r2SCAN gives Hf₅Ge₂Sb₂ [Cmce] a density of states at the Fermi level with spin-orbit coupling of 0.35 per eV per atom.
r2SCAN gives Zn₃Ga₆Sn [Cmc2₁] a density of states at the Fermi level with spin-orbit coupling of 0.33 per eV per atom.
r2SCAN predicts that CoPdPt₃ [C2/m] has a density of states at the Fermi level with spin-orbit coupling of 0.97 per eV per atom.
r2SCAN gives Ti₅Sn₃N [P6₃/mcm] a density of states at the Fermi level with spin-orbit coupling of 0.70 per eV per atom.
r2SCAN predicts that Ir₂SnP [P2₁/c] has a density of states at the Fermi level with spin-orbit coupling of 0.03 per eV per atom.
r2SCAN predicts that Hf₂ZrC₃ [Pnma] has a density of states at the Fermi level with spin-orbit coupling of 0.12 per eV per atom and an atomization energy per atom with SOC of 7.80 eV/atom.
r2SCAN+rVV10 gives La4SbTe2S [P2/m] a density of states at the Fermi level with spin-orbit coupling of 0.49 per eV per atom.
r2SCAN+rVV10 gives La₆BiP₂S₃ [C2/m] a density of states at the Fermi level with spin-orbit coupling of 0.37 per eV per atom.
r2SCAN gives IrCuGe₄ [I4/mcm] a density of states at the Fermi level with spin-orbit coupling of 0.14 per eV per atom.
r2SCAN gives RhZnSn [P4/nmm] a density of states at the Fermi level with spin-orbit coupling of 0.40 per eV per atom.
r2SCAN predicts that ZnBiP₁₄ [Pnma] has a density of states at the Fermi level with spin-orbit coupling of 0.20 per eV per atom.
r2SCAN predicts that La₂Pt₄Al₃Ge [P4̄m2] has a density of states at the Fermi level with spin-orbit coupling of 0.55 per eV per atom.
r2SCAN predicts that ZrFeSb [P6₃mc] has a density of states at the Fermi level with spin-orbit coupling of 0.35 per eV per atom.
r2SCAN predicts that ScHf₂Mn₉ [P1] has a density of states at the Fermi level with spin-orbit coupling of 0.70 per eV per atom and an atomization energy per atom with SOC of 3.84 eV/atom.
r2SCAN predicts that Ba₃Pb₂SbO₉ [P1̄] has a density of states at the Fermi level with spin-orbit coupling of 0.08 per eV per atom.
r2SCAN predicts that AgAu₂Cd₄ [R3̄m] has a density of states at the Fermi level with spin-orbit coupling of 0.29 per eV per atom.
r2SCAN predicts that LaNiRhGaSn [P4/nmm] has a density of states at the Fermi level with spin-orbit coupling of 0.83 per eV per atom.
r2SCAN gives TiTa₅Pt₂ [P4̄m2] a density of states at the Fermi level with spin-orbit coupling of 0.70 per eV per atom and an atomization energy per atom with SOC of 7.11 eV/atom.
r2SCAN gives Sr₂Au₃In [Fmmm] a density of states at the Fermi level with spin-orbit coupling of 0.56 per eV per atom.
r2SCAN+rVV10 predicts that Ba₂Pd₄GeBi₃ [P4̄m2] has a density of states at the Fermi level with spin-orbit coupling of 0.54 per eV per atom.
r2SCAN+rVV10 gives TlCuScSe₃ [P2₁/m] a density of states at the Fermi level with spin-orbit coupling of 0.44 per eV per atom.
r2SCAN predicts that LiMgPdSb [F-43m] has a density of states at the Fermi level with spin-orbit coupling of 0.09 per eV per atom.
r2SCAN predicts that HfCo₂Zn [P4/mmm] has a density of states at the Fermi level with spin-orbit coupling of 0.10 per eV per atom and an atomization energy per atom with SOC of 4.37 eV/atom.
r2SCAN gives Co₂Pt₉Zn [P4/mmm] a density of states at the Fermi level with spin-orbit coupling of 0.78 per eV per atom and an atomization energy per atom with SOC of 4.95 eV/atom.